| Compound | Symmetry | Case | Method | Result |
|---|---|---|---|---|
| 2H-barium nickelate | P6$_{3}$/mmc, No. 194 | -3% uniaxial strain along [0001], other dimensions held | HSE06 | mean nearest-neighbour (NN) spacing 2.040 Å; shortest Ni–neighbor distance in the first coordination shell 1.842 Å; longest Ni–neighbour distance in the first coordination sphere 1.842 Å |
| VGe | P2$_{1}$3, No. 198 | on the lattice of RuGe | r²SCAN | mean nearest-neighbour (NN) spacing 2.452 Å; average distance from the V site to its 13 nearest neighbors 2.777 Å |